[DFT (r2SCAN)] CoAu3 in P4/mmm (remark: not the ground state): density = 16.70 g/cm³, mean distance to the nearest neighbour = 2.739 Å, lattice constant a = 2.869 Å, lattice constant c = 7.850 Å, mean distance from the Co site to its 12 nearest neighbours = 2.754 Å
[DFT (r2SCAN)] NbAu in No. 51: density = 13.90 g/cm³, mean distance to the nearest neighbour = 2.861 Å, lattice constant a = 4.690 Å, lattice constant b = 2.861 Å, lattice constant c = 5.161 Å, mean distance from the Au site to its 12 nearest neighbours = 2.903 Å
[r²SCAN+rVV10] NbWSe2Te2 in P3m1: density = 7.962 g/cm³, mean distance to the nearest neighbour = 2.633 Å, lattice constant a = 3.493 Å, lattice constant c = 13.62 Å, mean distance from the W site to its 6 nearest neighbours = 2.643 Å
[rVV10] SnNI in No. 129: density = 6.051 g/cm³, mean distance to the nearest neighbour = 2.642 Å, lattice constant a = 3.940 Å, lattice constant c = 9.180 Å, mean distance from the Sn site to its 4 nearest neighbours = 2.220 Å